Simulation summary

## tetragonal Ti₃In₂Al (space group P4/mmm), at the lattice parameters of Sc₃In₂Al
r²SCAN results
remark: doubtful
free-carrier plasma energy in the c direction: 1.874 eV

## cubic TaRuAs (space group F4̄3m)
PBEsol results
elastic constant C44: 83.86 GPa
Poisson's ratio (Voigt–Reuss–Hill average): 0.346
polycrystalline longitudinal elastic wave velocity vl: 5.134 km s⁻¹
shear sound speed (polycrystalline): 2.488 km s⁻¹
θD from the mean sound velocity: 322.6 K